Computed values

Crystal; Symmetry; System; Functional; Minimum Sn–Sn separation [Å]
SnPd7Te8; Cm; far pair; r²SCAN; 5.272
Cd9SnSe8; Cm; middle pair; r²SCAN; 6.950
triclinic scandium tin oxide (Sc7SnO12); P1, triclinic; middle pair; HSE; 3.816
Hf4W2Al5Sn; C2; middle pair; r²SCAN; 4.568
Ge8SnSe7; P1; far pair; r2SCAN+rVV10; 5.306
triclinic indium gallium tin phosphide (In6GaSnP6); P1, triclinic; close pair; r²SCAN; 3.183
Ag8Al7Sn; R-3m; middle pair; r²SCAN; 4.065
monoclinic intermetallic W9Sn2Pt16; C2, monoclinic; far pair; r²SCAN; 4.794
triclinic indium tin selenide (In5SnSe6); P-1, triclinic; close pair; r²SCAN; 3.713